At the PET-MAD-S 1.6+D3(BJ) (machine-learned potential) level, Zn4SeSTe2 (Aem2) shows a V/N of 24.1 Å³/atom.
According to DFT (LDA), CSi$_{5}$ (No. 155) ((0001)-plane biaxial strain: -1%) (remark: doubtful: the gap is so narrow that the bands may be crossed or inverted) has a computed bandgap of 0.14 eV.
According to r²SCAN+D3(BJ), bcc Ar (Im-3m) has a V/N of 38.1 Å³/atom.
At the SevenNet-0 (machine-learned potential) level, RuHf$_{3}$Pb$_{4}$O$_{12}$ (No. 123) shows a V/N of 14.0 Å³/atom.